Q: What does rev-vdW-DF2 give for La4AuO4I3 (space group Amm2)?
A: The atomic volume is 24.2 A^3/atom.